First-principles data

Crystal	Space group	Theory	Remark	Density of electronic states g(E) within roughly 0.4 eV on either side of the Fermi level [states/eV per atom]
trigonal MoNbS8W2	P3m1	PBE+rVV10L	doubtful	0.187